Computed values

Calculations on a B atom (in B2H5; bonded to 3 H and B, and to 3 Mo of the surface) of reacted B2H6 (split into B2H5 (on Mo) and H (on Mo)) on bare Mo(110) (coverage 0.89 per nm²) with r2SCAN ΔSCF on r2SCAN+rVV10 geometries (remark: not checked against measurements; other products may be lower) yield a core-level B 1s binding-energy shift (relative to B bonded to 4 H and B in gaseous B2H6, after adding the adsorbate-free surface's work function) of -3.10 eV, an initial-state part of the B 1s shift (relative to B bonded to 4 H and B in gaseous B2H6, after adding the adsorbate-free surface's work function) of 0.66 eV and a final-state (screening) part of the B 1s shift (relative to B bonded to 4 H and B in gaseous B2H6, after adding the adsorbate-free surface's work function) of -3.76 eV.
With PBEsol ΔSCF on r2SCAN geometries, we obtain for As on B's site in cubic BAs [F-43m] (charge +2, atom: B with 4 As at 2.05 to 2.07 Å, 3.4 Å from the defect) (remark: such values missed their lab check, which had only other elements) a core-level B 1s binding-energy shift (relative to the perfect crystal) of 0.84 eV.
Calculations on a B atom (bonded to 3 F, and to O of the surface) of intact adsorbed BF3 on hydroxyl-terminated α-Al2O3(0001) at a bridging OH coverage of 15.3 nm⁻² (adsorption density 0.73 nm⁻²) with PBEsol ΔSCF on r2SCAN+rVV10 geometries (remark: not checked against measurements) yield a core-level B 1s binding-energy shift (relative to B bonded to 3 F in gaseous BF3) of -4.07 eV.
Calculations on a B atom (bonded to 3 F, and to N of the surface) of intact adsorbed BF3 on NH2-terminated AlN(0001) with NH3 replacing NH2 on one in four of the top Al atoms (adsorption density 1.00 nm⁻²) with r2SCAN ΔSCF on r2SCAN+rVV10 geometries (remark: not checked against measurements; the slab has an unscreened polarization field) yield a core-level B 1s binding-energy shift (relative to B bonded to 3 F in gaseous BF3) of -5.30 eV, an initial-state part of the B 1s shift (relative to B bonded to 3 F in gaseous BF3) of -2.71 eV and a final-state (screening) part of the B 1s shift (relative to B bonded to 3 F in gaseous BF3) of -2.59 eV.
Calculations on the boron-vacancy pair (B_Si–v_N) in β-silicon nitride [P63/m] (charge +2, on the N site with 3 Si at 1.73 Å, atom: B with 3 N at 1.47 to 1.50 Å, part of the defect) with r2SCAN ΔSCF (remark: such values missed their lab check, which had only other elements) yield a core-level B 1s binding-energy shift (relative to B on Si's site at charge -1) of 1.33 eV, an initial-state part of the B 1s shift (relative to B on Si's site at charge -1) of 1.27 eV and a final-state (screening) part of the B 1s shift (relative to B on Si's site at charge -1) of 0.06 eV.
With HSE06 ΔSCF on r2SCAN geometries, we obtain for Si on B's site in BN [F-43m] (charge -1, atom: B with 3 N at 1.52 to 1.57 Å, 1 B at 1.80 Å and 1 Si at 2.07 Å, 2.1 Å from the defect) (remark: such values missed their lab check, which had only other elements) a core-level B 1s binding-energy shift (relative to the perfect crystal) of -1.63 eV.
Calculations on a B atom (in BF2; bonded to 2 F, and to Si of the surface) of reacted BF3 (split into BF2 (on Si) and F (on Si)) on clean Si(100)-p(2×2) with buckled dimers (adsorption density 0.85 nm⁻²) with r2SCAN ΔSCF on r2SCAN+rVV10 geometries (remark: not checked against measurements; other products may be lower; less sure, as electrons probably drifted into a level that the hole pulls down) yield a core-level B 1s binding-energy shift (relative to B bonded to 3 F in gaseous BF3) of -5.52 eV and a final-state (screening) part of the B 1s shift (relative to B bonded to 3 F in gaseous BF3) of -4.15 eV.
With r2SCAN ΔSCF on r2SCAN+rVV10 geometries, we obtain for a B atom (bonded to 3 C, and to 2 Ru of the surface) of intact adsorbed BMe3 on bare RuAl(110) (coverage 1.00 per nm²) (remark: not checked against measurements) a core-level B 1s binding-energy shift (relative to B bonded to 3 C in gaseous BMe3, after adding the adsorbate-free surface's work function) of -2.66 eV, an initial-state part of the B 1s shift (relative to B bonded to 3 C in gaseous BMe3, after adding the adsorbate-free surface's work function) of 0.99 eV and a final-state (screening) part of the B 1s shift (relative to B bonded to 3 C in gaseous BMe3, after adding the adsorbate-free surface's work function) of -3.65 eV.
With HSE06 ΔSCF on HSE06+D3(BJ) geometries, we obtain for a B atom (bonded to 3 N at 1.44 Å; 1.8 Å into the h-BN from the interface) in a stack of h-BN on monolayer WSe2 (remark: atoms' shifts narrowly missed their lab check; one small model of the interface) a core-level B 1s binding-energy shift (relative to the mean line inside the h-BN) of -0.08 eV.
With r2SCAN ΔSCF, we obtain for the boron-germanium pair (B_Si–Ge_Si) in α-quartz silica (charge -1, atom: B with 4 O at 1.47 to 1.49 Å, part of the defect) (remark: such values missed their lab check, which had only other elements) a core-level B 1s binding-energy shift (relative to B on Si's site at charge -1) of -0.05 eV, an initial-state part of the B 1s shift (relative to B on Si's site at charge -1) of 0.04 eV and a final-state (screening) part of the B 1s shift (relative to B on Si's site at charge -1) of -0.09 eV.
With r2SCAN ΔSCF on r2SCAN+rVV10 geometries, we obtain for a B atom (bonded to 3 F, and to O of the surface) of intact adsorbed BF3 on OH/4H-SiC(0001) (1 OH on every top-layer Si) (adsorption density 1.02 nm⁻²) (remark: not checked against measurements; an idealized termination) a core-level B 1s binding-energy shift (relative to B bonded to 3 F in gaseous BF3) of -3.51 eV, an initial-state part of the B 1s shift (relative to B bonded to 3 F in gaseous BF3) of -1.14 eV and a final-state (screening) part of the B 1s shift (relative to B bonded to 3 F in gaseous BF3) of -2.37 eV.
Calculations on a B atom (bonded to 3 Cl, and to 3 Cu of the surface) of intact adsorbed BCl3 on pristine Cu(111) (adsorption density 1.14 nm⁻²) with PBEsol ΔSCF on r2SCAN+rVV10 geometries (remark: not checked against measurements) yield a core-level B 1s binding-energy shift (relative to B bonded to 3 Cl in gaseous BCl3, after adding the adsorbate-free surface's work function) of -3.34 eV.